Computed values

With r2SCAN meta-GGA, we obtain for Bi2 I1 O4 Yb1 (#123) an elastic constant (C11) of 168 GPa, an elastic constant (C12) of 83.8 GPa, an elastic constant (C13) of 33.9 GPa, an elastic constant (C33) of 86.3 GPa, an elastic constant (C44) of 29.0 GPa and an elastic constant (C66) of 83.3 GPa.
Calculations on CsSrVS4 (P21/m) with r2SCAN+rVV10 yield an electrons per atom (filled shells, Cs 5p) of 6.0, a band centre from the valence band top (filled shells, Cs 5p) of -7.34 eV, an electrons per atom (filled shells, V 3d) of 3.8, a band centre from the valence band top (filled shells, V 3d) of -2.34 eV, an electrons per atom (filled shells, S 3p) of 4.8 and a band centre from the valence band top (filled shells, S 3p) of -1.81 eV.
Calculations on Y2Au2Sn (P4/mbm) with r2SCAN meta-GGA yield a reflectance (450 nm) of 55 %, a reflectance (550 nm) of 61 %, a reflectance (633 nm) of 62 % and a reflectance (650 nm) of 61 %.
Calculations on SrHfS3 (R-3) with HSE06 hybrid DFT yield a calculated least direct gap of 3.50 eV, a calculated band gap with spin-orbit coupling of 3.33 eV and a calculated least direct gap with spin-orbit coupling of 3.48 eV.
With r2SCAN meta-GGA, we obtain for Sr10Pd (C2/m) a resistivity times mean free path along worst axis of 116 ×10⁻¹⁶ Ω m² and a spin polarisation of current of -5 %.
With r2SCAN+U, we obtain for F4 In1 Ti1 (#15) an electron mass (at 4° from c) of 11 m_e and an electron mass (along b) of 11 m_e.
With r2SCAN+rVV10, we obtain for As4 Eu3 Ga2 (#15) an elastic constant (C46) of -0.2 GPa.
With HSE06 hybrid DFT, we obtain for Mn2IBr2F (P3m1) a sizes of the largest moments within atomic spheres (Mn) of 4.53 μB.
With r2SCAN meta-GGA, we obtain for Hf1 Mg1 Rh4 Sc2 (#166) a calculated band gap with spin-orbit coupling of 0.00 eV.
Calculations on Ga12 Mg6 Nb1 (#148) with r2SCAN meta-GGA yield a nearest neighbours (Ga–Ga) of 2.80 Å, a nearest neighbours (Mg–Ga) of 2.82 Å and a nearest neighbours (Nb–Ga) of 2.83 Å.
Calculations on Bi1 O6 Te1 Y1 (#163) with r2SCAN meta-GGA yield a calculated band gap of 2.67 eV.
With r2SCAN meta-GGA, we obtain for Mg2 Ni1 Si1 (#194) an electrons per atom (filled shells, Ni 3d) of 9.0, a band centre from the Fermi level (filled shells, Ni 3d) of -2.58 eV, an electrons per atom (filled shells, Si 3p) of 3.9 and a band centre from the Fermi level (filled shells, Si 3p) of -3.70 eV.
Calculations on Cs3 Pa1 Se6 Sr2 (#12) with r2SCAN+rVV10 shifted to the HSE06 gap yield a refractive index at long wavelengths of 2.14, an electronic permittivity of 4.59, a refractive index at 589 nm of 2.26, a birefringence at long wavelengths of 0.025, a birefringence at 589 nm of 0.038 and a Abbe number of 11.
Calculations on Nb2 V2 W3 (#12) with r2SCAN meta-GGA yield a unscreened plasma energy of free electrons of 5.89 eV, a least unscreened plasma energy over polarisations of 5.03 eV, a lowest plasmon of 15.01 eV, a plasmonic quality −ε1/ε2 at 633 nm of 0.11, a sunlight absorbed by an opaque piece of 34 % and a daylight through a 10 nm film of 18 %.
With r2SCAN meta-GGA, we obtain for Cu1 Ga1 La1 Ni1 Sn1 (#129) a mean Bader charge (La) of 1.52 e, a mean Bader charge (Ni) of -0.67 e, a mean Bader charge (Cu) of -0.34 e, a mean Bader charge (Ga) of -0.09 e and a mean Bader charge (Sn) of -0.42 e.
With r2SCAN meta-GGA, we obtain for Al9 La1 Sr2 (#166) an interband ε2 (0.5 eV) of 98, an interband ε2 (0.75 eV) of 72, an interband ε2 (1 eV) of 58, an interband ε2 (1.25 eV) of 43, an interband ε2 (1.5 eV) of 36 and an interband ε2 (2 eV) of 26.